Computed values

At the DFT-r2SCAN level, ordered Ga0.4Al0.6As (R3m) shows a m_h* (harmonic average over directions) of 0.213 mₑ.

At the DFT-r2SCAN level, ScVO4 (Cmcm) (remark: doubtful) shows a m_h* (harmonic average over directions) of 2.003 mₑ.

According to DFT-r2SCAN, AgGa3As2S2 (P-4m2) has a m_h* (harmonic average over directions) of 0.213 mₑ.

According to r2SCAN+rVV10, RbMgBiCl6 (P312) (remark: doubtful) has a m_h* (harmonic average over directions) of 6.319 mₑ.

At the mBEEF level, BeHg2Zn2Se5 (I-4m2) shows a m_h* (harmonic average over directions) of 0.216 mₑ.

According to DFT-r2SCAN, Pb3MgGeTe5 (R3m) has a m_h* (harmonic average over directions) of 0.140 mₑ.

At the BLYP+U level, AlNbO4 (Pnc2) shows a m_h* (harmonic average over directions) of 2.030 mₑ.

At the PBEsol+D3(BJ) level, KGaGeSeS3 (P1) shows a m_h* (harmonic average over directions) of 1.861 mₑ and a ΔH_mix relative to KGaGeS4 (I-4) and KGaGeSe4 (I-4) of 1.478 meV/atom.

According to r2SCAN+D3(BJ)-ATM, SrCaYAgSe4 (P2/m) has a m_h* (harmonic average over directions) of 0.582 mₑ and an ω_max(Γ) of the simulation cell of 233.3 cm-1.

According to optPBE-vdW, RbInAsH (P3m1) (remark: doubtful) has a m_h* (harmonic average over directions) of 0.177 mₑ.

According to DFT-r2SCAN, Ga5PSb4 (Cm) has a m_h* (harmonic average over directions) of 0.077 mₑ.

At the r2SCAN+D3(BJ) level, ordered In0.5Al0.5S0.25Se0.75 (Cm) shows a m_h* (harmonic average over directions) of 0.418 mₑ and an ω_max(Γ) of the simulation cell of 387.6 cm-1.

According to DFT-HSE06, Na2HgSiSeTe3 (Cm) (remark: doubtful) has a m_h* (harmonic average over directions) of 0.713 mₑ.

At the DFT-PBEsol level, KNaPb2Br6 (R3) shows a m_h* (harmonic average over directions) of 0.520 mₑ, a G_H of 5.35 GPa, a modulus of elasticity (Hill average) of 14.73 GPa, a C11 of 26.90 GPa and a C12 of 17.41 GPa.

According to HLE17, GaAl4N5 (I4/m) (remark: doubtful) has a m_h* (harmonic average over directions) of 0.615 mₑ.

At the LAK level, Mg4NbBiN6 (Cm) shows a m_h* (harmonic average over directions) of 2.356 mₑ.